With ωB97M-V/SMD//B3LYP-D4 with no outer waters, we obtain for the aqueous equilibrium [Hf(OH)6]²⁻ + C7H6O3 ⇌ [Hf(C7H4O3)(OH)4]²⁻ + 2 H2O (ligand, in any protonation state: salicylate) (remark: not checked against measurements, and ωB97M-V/SMD's mean absolute error on binding constants is 9.3 log units) a log10 of the equilibrium constant at 25 °C of 15.3 and a standard Gibbs energy of reaction at 25 °C of -87.5 kJ/mol.
With r2SCAN+rVV10, we obtain for a parallel-aligned GaSe homobilayer with AbbA-BccB stacking order (biaxial strain of -2%, stacking sequence read from the bottom up, capital letters denote anions) (remark: not checked against measurements) a valence band maximum relative to the vacuum above (at 0.17 of the way from Γ to K) of -5.856 eV, a share of the valence band maximum on layer 1 from the bottom of 49 %, a share of the valence band maximum on layer 2 from the bottom of 51 %, a conduction band minimum relative to the vacuum above (at M) of -3.548 eV, a share of the conduction band minimum on layer 1 from the bottom of 54 % and a share of the conduction band minimum on layer 2 from the bottom of 46 %.
Calculations on a Ga atom (bonded to 4 O; 3.55 Å from the defect) at an O vacancy holding one H (charge +1; as H on metal; the missing O was bonded to 2 Ga and 1 Zn; nearest metals Ga at 1.7 Å, Zn at 2.0 Å, Ga at 2.5 Å, Zn at 2.9 Å and Ga at 3.1 Å) in amorphous gallium zinc oxide with an atomic Ga:Zn ratio of 2:1 with r2SCAN (remark: not checked against measurements; a learned potential made the glass; includes a lasting rearrangement of the glass; without the cell's charged background, about 0.2 eV higher per unit of positive charge; with the core hole its sign may differ) yield an initial-state Ga 1s binding-energy shift (relative to its element's mean in the defect-free film) of 0.24 eV and an initial-state Ga 1s binding-energy shift (relative to the same atom without the defect) of 0.03 eV.
Calculations on a vacancy of Si next to interstitial Li in diamond cubic Si (space group Fd-3m) (charge +1, spin 1, about C3v symmetry, nucleus: Si with 3 Si at 2.32 to 2.35 Å and 1 Li at 2.48 Å, with the most spin, mean of 3 alike) with HSE06 (remark: the isotropic part lacks core polarization) yield a principal ²⁹Si hyperfine value (smallest in size) of -20.4 MHz, a principal ²⁹Si hyperfine value (middle in size) of -21.1 MHz and a principal ²⁹Si hyperfine value (largest in size) of -93.4 MHz.
Calculations on a CaTiO₃-based perovskite alloy with 6 Sr on the Ca sublattice and 6 Hf on the Ti sublattice per 8 formula units (SG P1, 1 SQS cell, unstressed) with PBEsol (remark: not checked against measurements) yield a calculated band gap of 3.13 eV.
Calculations on an O atom (neighbours Ga at 1.92 Å (which has 4 O), Ga at 1.94 Å (4 O), In at 2.34 Å (5 O), In at 2.38 Å (6 O); 3.14 Å from the defect) at an O vacancy with two H 2.4 and 2.7 Å away (charge +1; as H2; the missing O was bonded to 1 In, 1 Ga and 1 Zn; the metals nearest to the vacant site are Ga at 2.0 Å, Zn at 2.0 Å, In at 2.9 Å, Ga at 3.1 Å and Ga at 3.2 Å) in amorphous 1:2:1 indium-gallium-zinc oxide with r2SCAN (remark: not checked against measurements; a learned potential made the glass; this form is never the stable one in HSE06) yield an isotropic ¹⁷O hyperfine coupling of -30.2 MHz, a principal ¹⁷O hyperfine value (smallest in size) of -20.7 MHz, a principal ¹⁷O hyperfine value (middle in size) of -20.9 MHz and a principal ¹⁷O hyperfine value (largest in size) of -48.9 MHz.
Calculations on an In atom (bonded to 5 O; to 6 O without the defect; 2.36 Å from the defect) at an O vacancy (charge 0; the missing O was bonded to 2 In and 2 Zn; nearest metals Zn at 1.4 Å, Zn at 1.5 Å, In at 2.4 Å, In at 2.6 Å and Zn at 3.6 Å) in amorphous In-Ga-Zn oxide (In:Ga:Zn = 3:1:1) with LAK on r2SCAN geometries (remark: such values missed their lab check, which had only other elements; a learned potential made the glass) yield a quadrupole coupling C_Q of ¹¹⁵In of -219 MHz.
With r2SCAN on r2SCAN+rVV10 geometries, we obtain for an N atom (bonded to 2 C and Si) of intact adsorbed SiMe2(NMe2)2 on clean, dimerized Si₀.₅Ge₀.₅(100) with p(2x2) dimer buckling (coverage 0.82 × 10¹⁴ cm⁻²) (remark: one random arrangement of the alloy; at best metastable, as a reacted form is lower) a Bader charge of N (ground state) of -1.55 e, a Bader charge of N (with the core hole, counting its charge) of -1.34 e and an adsorbate's gain of Bader electrons with the core hole (which overstates the charge transfer) of 0.14.
Calculations on a primary knock-on antimony atom in GaSb (gallium antimonide) (space group No. 216) (144-atom cell, T = 0 K, struck atom bound to 4 Ga atoms, initial momentum tilted about 3° from [111] and 68° from the direction of a bonding partner, Ga atom 4.5 Å forward along the recoil axis at a lateral offset of 2.3 Å) with r2SCAN molecular dynamics (remark: not checked against measurements) yield a threshold displacement energy (for any lasting damage) of 11.4 eV.
Calculations on a Si atom (bonded to 1 N at 1.75 Å, 1 S at 2.16 Å and 2 Si at 2.34 to 2.36 Å; bonded to the added S; 1.2 Å into the Si from the interface) at a regular Si-Si bond with added S (charge 0; 0.9 Å into the Si from the interface) in a stack of nitrided SiO2 on Si(001) with HSE06 (remark: one small model of the interface) yield an intrinsic-atomic-orbital (IAO) charge of Si (ground state) of 0.61 e.
With ωB97M-V/SMD//B3LYP-D4, we obtain for the second transition state in the aqueous cleavage of the Si-Si bond of Si(OH)3-Si(SiH3)2GeH3 (a cluster model of SiGe) by HF2⁻ (3 further explicit waters, etchant at 1 mol/L, associative path; at this point: Si-Si breaks) a Si-Si Wiberg bond order (bond to the leaving group) of 0.48, an intrinsic atomic orbital charge on the central Si of 1.78 e and an intrinsic atomic orbital charge on the leaving Si of -0.42 e.
Calculations on the reaction 7/5 WO2Cl2(g) + 4/5 SiH(CH3)3(g) → W(s) + 2/5 WOCl3(g) + 4/5 SiCl2(g) + 12/5 CO(g) + 4 H2(g) with RPBE//rev-vdW-DF2 (remark: this method missed its lab check, putting depositions too far uphill) yield an electronic reaction energy of 6.89 eV, a reaction free energy with each gas at 1 bar (200 °C) of 2.70 eV, a reaction free energy with each gas at 1 bar (300 °C) of 1.99 eV and a reaction free energy with each gas at 1 bar (400 °C) of 1.28 eV.
With DD-PBE0 on HSE06 geometries, we obtain for a phosphorus–cadmium defect pair (P_N–Cd_Ga) in alpha-gallium nitride (charge 0, spin 1/2, about Cs symmetry, nucleus: P with 3 Ga at 2.22 to 2.23 Å and 1 Cd at 2.42 Å, part of the defect and with the most spin) a net spin on the atom (in its Voronoi cell) of 0.477 electrons.
Calculations on an O atom (in CH3O3S; bonded to S; accepting an H bond from O; one of 2 alike) of the adsorbed product of the step OH* + MeSO3H → O3SMe* + H2O on hydroxylated β-Ga2O3(010), with 5.8 terminal OH and 5.8 bridging OH per nm² (coverage 0.73 per nm²) with r2SCAN ΔSCF on r2SCAN+rVV10 geometries (remark: its lab check passed, but had no case like this; the product may have lower forms) yield a core-level O 1s binding energy (from the vacuum level of the adsorbate-free surface, calibrated to one measured line) of 536.94 eV, a core-level O 1s binding-energy shift (relative to the substrate's own line) of 1.20 eV, an initial-state part of the O 1s shift (relative to the substrate's own line) of 0.02 eV and a final-state (screening) part of the O 1s shift (relative to the substrate's own line) of 1.18 eV.
With r2SCAN with half a core hole, we obtain for an O atom (neighbours Zn at 1.95 Å (which has 4 O), Zn at 1.95 Å (4 O), Zn at 1.99 Å (3 O), Zn at 2.06 Å (4 O); 2.98 Å from the defect) at an O vacancy (charge 0; the missing O was bonded to 1 Ga and 2 Zn; nearest metals Zn at 1.3 Å, Ga at 1.6 Å, Zn at 1.7 Å, Zn at 3.4 Å and Ga at 3.5 Å) in amorphous Ga-Zn oxide (Ga:Zn = 1:2) (1 eV broadening, energy scale calibrated to ZnO's measured peak) (remark: not checked against measurements; a learned potential made the glass) a peak cross-section of the O K-edge absorption (1st of 4 peaks) of 0.88 Mb, a peak cross-section of the O K-edge absorption (2nd of 4 peaks) of 0.87 Mb, a peak cross-section of the O K-edge absorption (3rd of 4 peaks) of 0.77 Mb and a peak cross-section of the O K-edge absorption (4th of 4 peaks) of 0.69 Mb.
With r2SCAN+rVV10, we obtain for a Pbcn HfO₂ (010) slab in vacuum (6 cation layers) (Miller indices referred to a 4.9 × 5.7 × 5.2 Å cell, 2 H₂O adsorbed per 25 Å² surface cell on each side) (remark: not checked against measurements) an energy of the crystal that it was cut from relative to the bulk monoclinic (P21/c) phase of 120.4 meV per cation.
Calculations on SiHCl₃ on the Si-terminated (110) surface of Mo₃Si precovered with 5.9 I/nm² (in-plane cell area 1.35 nm²) with rev-vdW-DF2 yield a longest Cl-Si bond length within the adsorbate of 2.05 Å and a Si-H bond length within the adsorbate of 1.48 Å.
With HSE06-D3(BJ)//r2SCAN+rVV10 with a ωB97M-V cluster correction, we obtain for the etch step (*N)SiF3 + HF(g) + NH3(g) → *NH + NH3(g) + SiF4(g) (HF breaking the last Si-N back bond, with NH3 as the proton's relay; once the site has reacted with 2 HF) on β-Si₃N₄(0001) with F and NH coverages of 6.0 and 6.0 nm⁻² (simulation cell of 1.50 nm²) (remark: not checked against measurements) a co-adsorption energy of both molecules before reaction (negative if bound) of -1.12 eV, a reaction energy (from the separated reactants to the separated products) of -0.75 eV, a reaction energy (from the separated reactants to the adsorbed products, before desorption) of -1.49 eV and a desorption energy of both gaseous products of 0.74 eV.
Calculations on sodium replacing gallium in ZnInGaO₄ (indium gallium zinc oxide) (space group No. 160) (modeled as ordered, q = -2 defects at 1E20/cm³, no phonon scattering by electrons or holes) with r2SCAN + T-matrix and Boltzmann transport (remark: this method missed its lab check on dopants that give free carriers; the real, disordered material conducts heat much less well) yield a mean phonon-defect scattering rate from the mass change alone (1.5 THz) of 0.22 ns⁻¹ and a mean phonon-defect scattering rate from the mass change alone (4 THz) of 2.8 ns⁻¹.
With B3LYP-D4/C-PCM, we obtain for the second Si–N cleavage intermediate of Si(OH)₃-NHSi(OH)₃ (SiN_x cluster model) in aqueous medium with H₃PO₄ as the attacking reagent (3 further explicit waters, etchant at 1 mol/L, associative path; at this point: adduct) a Si-N distance (bond to the leaving group) of 1.981 Å.
With optB88-vdW on rev-vdW-DF2 geometries, we obtain for an ordered monolayer of the carboxylic acid C12H24O3 (R-COOH → RCOO* + ½ H2, R = 11-hydroxyundecyl) on uncoated TiN(100) substrate (coverage 3.74 molecules nm⁻², 1 per surface cell) (remark: not checked against measurements; noisy by about 0.05 eV) a work function of the uncoated surface of 3.20 eV.
Calculations on a C atom (in C3H6O; bonded to O and 2 C, and to C of the surface) of reacted acetone (turned into C4H9O (with CH3 from the slab, on Si)) on a-SiO₂ capped with 2.1 trimethylsiloxy and 2.1 OH groups per nm² (coverage 0.69 × 10¹⁴ cm⁻²) with r2SCAN+rVV10 (remark: one small patch, and a learned potential made the glass; the surface is metastable, as it has a lower form; other products may be lower) yield a bond length C-O of 1.44 Å, a shortest bond length C-C of 1.52 Å, a longest bond length C-C of 1.53 Å, a bond length C-C (to the surface) of 1.52 Å and a height above the adsorbate-free surface's top heavy atom of 0.6 Å.
With LC-ωPBE-D3(BJ)/SMD//B3LYP-D4, we obtain for the Ti-O bond-breaking reaction in wet etching of Ti silicate by aqueous H₃PO₄ (cluster model Ti(OH)₃-OSi(OH)₃) (microsolvated by 3 extra waters, 1 mol/L etchant, metal binds the entering ligand first) (remark: this method missed its lab check; includes the metal's uptake of water; the metal may hold too few waters; forms with a further bridge, which can be much lower, were left out) a Gibbs energy of the reactant complex relative to the separated reactants (25 °C) of -15.4 kJ/mol, a Gibbs energy of the first intermediate relative to the separated reactants (with the bond whole and a new group other than water on the metal, 25 °C) of -35.9 kJ/mol, a Gibbs energy of the second transition state relative to the separated reactants (Ti-O forms, 25 °C) of -4.0 kJ/mol, a Gibbs energy of the second intermediate relative to the separated reactants (with the bond whole and a new group other than water on the metal, 25 °C) of -36.2 kJ/mol and a Gibbs energy of the third transition state relative to the separated reactants (H transfer, 25 °C) of -10.3 kJ/mol.
With r2SCAN + one-dimensional multiphonon theory with HSE06 coupling, we obtain for Pb on Zn's site in zinc-blende ZnSe (space group F-43m) (net spin 1 μB at charge +1 and 0 μB at charge 0) (remark: other routes probably dominate; such values missed their lab check badly, and real capture can be far faster) a direct multiphonon capture cross-section at 300 K (hole capture at charge 0) of 2.8e-19 cm².
Calculations on an O dangling bond (backed by one Si) with added CH3 near the interface of SiO2 on Si0.75Ge0.25(001) strained to Si (a-SiO₂ side of interface 1, d = 5.4 Å) with HSE06 (remark: one site in one model; the site was built around H, so may be tight; a lower structure may be missing; not checked against measurements) yield a passivation reaction energy (negative if exothermic) exchanging atoms with graphite and H2 molecules (Fermi level at mid-gap of Si0.75Ge0.25) of -2.15 eV and a passivation reaction energy (negative if exothermic) from CH4, releasing 1/2 H2 (Fermi level at mid-gap of Si0.75Ge0.25) of -0.78 eV.
With r2SCAN ΔSCF, we obtain for a silicon–cadmium defect pair (Si_In–Cd_In) in ZB indium phosphide (charge 0, atom: Cd with 4 P at 2.54 to 2.61 Å, part of the defect) (remark: such values missed their lab check, which had only other elements; one k-point can split like atoms by about 0.3 eV) a core-level Cd 3d binding-energy shift (relative to Cd on In's site at charge -1) of 0.32 eV, an initial-state part of the Cd 3d shift (relative to Cd on In's site at charge -1) of 0.31 eV and a final-state (screening) part of the Cd 3d shift (relative to Cd on In's site at charge -1) of 0.01 eV.
Calculations on an unsupported (111) film with a thickness of 1.19 nm, made of Ag (silver) (space group No. 225) (thickness: 5 atomic layers, top-side adsorbate: ordered Cl at 6.9 atoms/nm², temperature: 300 K, transport direction: [101̄]) with PBEsol on rescaled r2SCAN geometries (remark: not checked against measurements; the adsorbed atoms are so close that they probably repel and overlap) yield a ballistic conductance per width (Fermi level shifted by -0.2 eV) of 10.5 G₀/nm, a ballistic conductance per width (Fermi level shifted by -0.1 eV) of 10.2 G₀/nm, a ballistic conductance per width (Fermi level shifted by +0.1 eV) of 9.41 G₀/nm and a ballistic conductance per width (Fermi level shifted by +0.2 eV) of 9.30 G₀/nm.
With LAK ΔSCF on r2SCAN geometries, we obtain for an O atom (neighbours Zn at 1.92 Å (which has 4 O), In at 2.05 Å (5 O), In at 2.07 Å (6 O); 3.07 Å from the defect) at interstitial H (charge -1; as H on metal; nearest metals In at 1.8 Å, In at 2.0 Å, Zn at 2.9 Å, Zn at 3.1 Å and In at 3.4 Å) in amorphous In-Zn oxide (In:Zn = 2:1) (remark: not checked against measurements; a learned potential made the glass; usually not the lowest form at this charge; without the cell's charged background, about 0.2 eV higher per unit of positive charge) a core-level O 1s binding-energy shift (relative to its element's mean in the defect-free film) of -0.56 eV.
With ωB97M-V/SMD//B3LYP-D4, we obtain for HF₂⁻ attack on Si(SiH₃)₃-H (a cluster representing silicon) with Si–H cleavage in water (4 added explicit waters, c(etchant) = 1 mol/L, along the associative path) (remark: this method missed its lab check) a Gibbs energy barrier at 25 °C (largest rise from the reactants or any minimum reached first) of 87.8 kJ/mol, a log10 of the Eyring rate per bond in s⁻¹ (25 °C, 1 mol/L of etchant) of -2.6 and a log10 of the second-order Eyring rate constant per bond in L mol⁻¹ s⁻¹ (25 °C, dilute limit) of -2.6.
With r2SCAN-D4//rev-vdW-DF2, we obtain for the sublimation 1/2 Bi2(Et)4(s) → BiC4H10(g) (molecular crystal, space group P21/c, Z = 2 in the primitive cell) (remark: the same calculation in rev-vdW-DF2 missed its lab check on differences between like compounds) a static sublimation energy (no vibrations) of 128.0 kJ/mol and a sublimation enthalpy at 298 K of 123.3 kJ/mol.
With DD-r2SCAN, we obtain for silver replacing gallium in CuAu-I ordered As₂GaIn (space group No. 115) (spin magnetic moments of 1 and 0 μB in charge states -1 and -2, respectively) (remark: such values missed their lab check) a relaxation energy (charge -1, from the geometry of charge -2) of 0.08 eV, a Huang Rhys factor (charge -1, from the geometry of charge -2) of 6.5, an effective phonon energy (charge -1, along the -1/-2 configuration coordinate) of 11 meV, a relaxation energy (charge -2, from the geometry of charge -1) of 0.09 eV, a Huang Rhys factor (charge -2, from the geometry of charge -1) of 6.8 and an effective phonon energy (charge -2, along the -1/-2 configuration coordinate) of 11 meV.
With HSE06, we obtain for a titanium–oxygen defect pair (Ti_Al–O_N) in w-aluminum nitride (charge 0, spin 1, about Cs symmetry, nucleus: Al with 4 N at 1.85 to 1.92 Å, 2.98 Å from the atom with the most spin, mean of 2 alike) a quadrupole coupling eQVzz/h of ²⁷Al of 1.95 MHz, a field-gradient asymmetry η of 0.17, a net spin on the atom (in its Voronoi cell) of 0.013 electrons, a net s spin on the atom (in its PAW sphere) of 0.001 electrons and a net d spin on the atom (in its PAW sphere) of 0.003 electrons.